PBEsol predicts that LaAlTa2O8 in Cmmm has an enthalpy of formation of -2.97 eV per atom. PBEsol gives BaLa2SnO6 in R3 (+1.5% uniaxial strain along [0001]) a minimum optical phonon frequency ω_min at the Γ point (imaginary modes negative) of 78.06 cm^-1, an average high-frequency dielectric constant of 4.385, a mean long-wavelength refractive index of 2.094 and an optical anisotropy Δn (ne − no) of -0.069.